DFT results

hexagonal BeZn2OTe2 (P63mc) was studied in MACE-MPA-0 (machine-learned potential), where its formation energy equals -0.70 eV/atom.
MnP-type WP (Pnma) (+4.5% biaxial strain in the (001) plane, other dimensions held) was studied in HSE06 (remark: without LO-TO splitting), where its highest zone-center phonon frequency equals 390 cm-1.